Calculated properties

At the HSE06 level, MgZrFe4 (space group F-43m) shows a density of electronic states g(E) within roughly 0.2 eV on either side of the Fermi level of 0.485 states/eV per atom, a spin polarization P close to the Fermi level of -4.57 % and a maximum spin magnetic moment on a single atom of 3.012 Bohr magnetons.
According to r2SCAN, MgY2Rh2 (space group Immm) has a density of electronic states g(E) within roughly 0.2 eV on either side of the Fermi level of 0.501 states/eV per atom.
At the PBEsol level, AlAuNb (space group I4mm) shows a density of electronic states g(E) within roughly 0.2 eV on either side of the Fermi level of 0.576 states/eV per atom, an average band velocity magnitude at E_F of 3.805 10⁵ m/s, a Hill-averaged shear modulus G_H of 62.73 GPa, a Hill Young's modulus E_H of 167.5 GPa, a single-crystal elastic constant C11 of 240.8 GPa and a single-crystal elastic constant C12 of 128.3 GPa.
At the r2SCAN level, Ga5N2P2Sb (space group R3m) (remark: doubtful) shows a density of electronic states g(E) within roughly 0.2 eV on either side of the Fermi level of 0.160 states/eV per atom.
At the MGGAC level, AuFeSr2P2 (space group P-6m2) (remark: not the ground state) shows a density of electronic states g(E) within roughly 0.2 eV on either side of the Fermi level of 0.617 states/eV per atom, a spin polarization P close to the Fermi level of -60.14 % and a maximum spin magnetic moment on a single atom of 2.966 Bohr magnetons.
According to r2SCAN, MoP (space group Pnma) has a density of electronic states g(E) within roughly 0.2 eV on either side of the Fermi level of 0.464 states/eV per atom, a Hill-averaged shear modulus G_H of 120.0 GPa, a Hill Young's modulus E_H of 300.6 GPa, an energy per atom referenced to the WC-type structure of 99.08 meV/atom, a polycrystalline Poisson's ratio ν (Hill average) of 0.252 and a polycrystalline P-wave velocity of 7.069 km s⁻¹.
According to HSE06, Al3NiPtRu (space group P4mm) has a density of electronic states g(E) within roughly 0.2 eV on either side of the Fermi level of 0.213 states/eV per atom.
According to BEEF-vdW, Zn2Sr3Ca (space group P4mm) has a density of electronic states g(E) within roughly 0.2 eV on either side of the Fermi level of 0.885 states/eV per atom.
At the LDA level, BaAlAgGe2 (space group I-4m2) shows a density of electronic states g(E) within roughly 0.2 eV on either side of the Fermi level of 0.369 states/eV per atom.
According to r2SCAN, Pb2Ge3C (space group Cm) (with the lattice vectors of Sn2Ge3C) has a density of electronic states g(E) within roughly 0.2 eV on either side of the Fermi level of 0.089 states/eV per atom.
According to MS2, LaYAuZn (space group F-43m) has a density of electronic states g(E) within roughly 0.2 eV on either side of the Fermi level of 0.766 states/eV per atom and an average band velocity magnitude at E_F of 4.227 10⁵ m/s.
According to r2SCAN+rVV10, Al2Sc6CN (space group Fm-3m) (+2.4% [111] uniaxial strain) has a density of electronic states g(E) within roughly 0.2 eV on either side of the Fermi level of 0.320 states/eV per atom, a strain energy of 6.516 meV/atom and a stress along the uniaxial loading direction (positive for tension) of 4.966 GPa.
At the WC level, GaAgY4 (space group P4/mmm) shows a density of electronic states g(E) within roughly 0.2 eV on either side of the Fermi level of 1.311 states/eV per atom.
At the HISS level, In3Pd2 (space group P-3m1) shows a density of electronic states g(E) within roughly 0.2 eV on either side of the Fermi level of 0.219 states/eV per atom.
At the LDA+SOC level, tetragonal YC2 (space group I4/mmm) (+1% uniaxial strain along [110]) shows a density of electronic states g(E) within roughly 0.2 eV on either side of the Fermi level of 0.265 states/eV per atom and an average band velocity magnitude at E_F of 9.090 10⁵ m/s.
At the r2SCAN+SOC level, AgNi3N (space group Pm-3m) (+3% biaxial strain parallel to (001)) shows a density of electronic states g(E) within roughly 0.2 eV on either side of the Fermi level of 0.724 states/eV per atom, a maximum spin magnetic moment on a single atom of 0.439 Bohr magnetons and a maximum on-site orbital magnetic moment (absolute value) of 0.039 Bohr magnetons.
According to rVV10, Ni2Te (space group Cmcm) (+1.5% biaxial strain parallel to (010)) has a density of electronic states g(E) within roughly 0.2 eV on either side of the Fermi level of 1.244 states/eV per atom, a strain energy of 2.098 meV/atom and an average in-plane normal stress (+ tensile, − compressive) of 1.101 GPa.
According to LDA, Ti4Co3Cu (space group Pmmm) (+3% shear strain between [100] and [010]) has a density of electronic states g(E) within roughly 0.2 eV on either side of the Fermi level of 1.205 states/eV per atom and a maximum spin magnetic moment on a single atom of 0.000 Bohr magnetons.
According to HSE06, V2Mo3 (space group R-3m) has a density of electronic states g(E) within roughly 0.2 eV on either side of the Fermi level of 0.483 states/eV per atom.
According to PBEsol+SOC, Cu4NbIn (space group F-43m) (remark: doubtful: a missing or small moment may come from starting with too little spin, or none) has a density of electronic states g(E) within roughly 0.2 eV on either side of the Fermi level of 1.207 states/eV per atom and a maximum spin magnetic moment on a single atom of 0.003 Bohr magnetons.
At the HSE06 level, Al2Cr7 (space group P-3m1) shows a density of electronic states g(E) within roughly 0.2 eV on either side of the Fermi level of 0.402 states/eV per atom.
According to LAK, TiZrCSe (space group P-6m2) has a density of electronic states g(E) within roughly 0.2 eV on either side of the Fermi level of 0.253 states/eV per atom.
According to r2SCAN+SOC, cubic perovskite OsBaO3 has a density of electronic states g(E) within roughly 0.2 eV on either side of the Fermi level of 0.637 states/eV per atom.
According to PBEsol, InSc2YN (space group P4/mmm) has a density of electronic states g(E) within roughly 0.2 eV on either side of the Fermi level of 0.457 states/eV per atom, a Hill-averaged shear modulus G_H of 79.76 GPa, a Hill Young's modulus E_H of 191.5 GPa, a single-crystal elastic constant C11 of 208.7 GPa, a single-crystal elastic constant C12 of 67.47 GPa and a single-crystal elastic constant C13 of 44.00 GPa.
According to AM05, D022 Ni3V has a density of electronic states g(E) within roughly 0.2 eV on either side of the Fermi level of 0.638 states/eV per atom and an average band velocity magnitude at E_F of 2.780 10⁵ m/s.
According to HSE06, PtV5 (space group Cmmm) has a density of electronic states g(E) within roughly 0.2 eV on either side of the Fermi level of 0.563 states/eV per atom.
According to LDA, InGaAsSb (space group P3m1) has a density of electronic states g(E) within roughly 0.2 eV on either side of the Fermi level of 0.127 states/eV per atom.
According to LDA, Hf4AsGaN2 (space group P-6m2) (on the lattice of Hf4AuGaN2) has a density of electronic states g(E) within roughly 0.2 eV on either side of the Fermi level of 0.373 states/eV per atom.
At the WC level, Al5Ge (space group Cmmm) shows a density of electronic states g(E) within roughly 0.2 eV on either side of the Fermi level of 0.405 states/eV per atom.
According to PBEsol, ScZrP2 (space group P4/mmm) has a density of electronic states g(E) within roughly 0.2 eV on either side of the Fermi level of 0.346 states/eV per atom, an average band velocity magnitude at E_F of 7.025 10⁵ m/s, a Hill-averaged shear modulus G_H of 76.92 GPa, a Hill Young's modulus E_H of 191.9 GPa, a single-crystal elastic constant C11 of 223.5 GPa and a single-crystal elastic constant C12 of 115.7 GPa.
According to r2SCAN, tetra-auricupride (CuAu) (+2% uniaxial deformation along [110], cell otherwise fixed) has a density of electronic states g(E) within roughly 0.2 eV on either side of the Fermi level of 0.292 states/eV per atom, an average band velocity magnitude at E_F of 9.984 10⁵ m/s, a strain energy of 3.455 meV/atom and a stress along the uniaxial loading direction (positive for tension) of 3.675 GPa.
According to LDA (VWN), TiNb2TaC4 (space group Pmmm) has a density of electronic states g(E) within roughly 0.2 eV on either side of the Fermi level of 0.353 states/eV per atom.